First-principles data

## TiAgAl2 (100) (I-4m2, tetragonal), 5.8 Å thin film
HSE results
density of electronic states g(E) within roughly 0.2 eV on either side of the Fermi level: 0.596 states/eV per atom

## La2Zn3Al6 (P31m, trigonal)
r²SCAN results
a: 7.786 angstrom
c-axis lattice parameter: 4.229 angstrom

## spinel Mg2GeO4
rigid-ion Morse (force field) results
compression modulus: 170 GPa
experiment: bulk modulus 179 GPa (spinel, single crystal, 298 K, adiabatic)

## LiCO2 (P21/c, monoclinic), boron dopant on a carbon site, substitution level 1/8
DD-RSH-CAM results
calculated occupied-unoccupied gap: 5.675 eV
net spin magnetisation per cell: 1 μ_B
maximum spin magnetic moment on a single atom: 0.225 μ_B

## YPdAuAg (I-4m2, tetragonal), neutral yttrium vacancy, supercell of 32 atoms
r²SCAN+SOC results
density of electronic states g(E) within roughly 0.4 eV on either side of the Fermi level: 0.408 states/eV per atom

## ScPtGa (P-6m2, hexagonal), neutral gallium on the platinum site, supercell of 36 atoms
GGA-PBEsol results
density of electronic states g(E) within roughly 0.4 eV on either side of the Fermi level: 0.560 states/eV per atom

## layered antiperovskite Na4OI2 (100), 4.6 Å thin film
r²SCAN+D4 results
ionization energy: 4.52 eV

## Zr6Cu2PN (C2/m)
r²SCAN results
volumetric mass density: 6.608 g/cm3
average nearest-neighbor distance ⟨dNN⟩: 2.435 angstrom
a: 11.31 angstrom
b: 3.461 angstrom
c-axis lattice parameter: 9.236 angstrom
β (conventional cell): 90.40 degrees

## MgSnF6 (11-20) (R-3, rhombohedral), 8.0 Å thin film
HSE results
average nearest-neighbor distance ⟨dNN⟩: 1.945 angstrom
slab thickness d between the centres of the outermost atoms: 7.677 angstrom
shortest interatomic distance: 1.891 angstrom

## Pd4Zn2SnGe (P4/mmm, tetragonal), neutral zinc vacancy (8-fold site), relative to the pure elements, supercell of 32 atoms
vdW-DF2 results
remark: doubtful: it includes the strain energy of another functional's geometry
ΔEf: -0.45 eV

## Co9B2Ge4 (I-42m), neutral B vacancy, 30-atom cell
GGA-PBEsol results
density of electronic states g(E) within roughly 0.4 eV on either side of the Fermi level: 1.003 states/eV per atom
spin polarization around the Fermi energy: -20.37 %
net spin magnetisation per cell: 7.452 μ_B
maximum spin magnetic moment on a single atom: 0.550 μ_B

## ordered Ba0.5Sr1.5Zn (C2/m, monoclinic)
GGA-PBEsol results
lowest zone-center optical phonon frequency (negative if imaginary): 29.53 cm⁻¹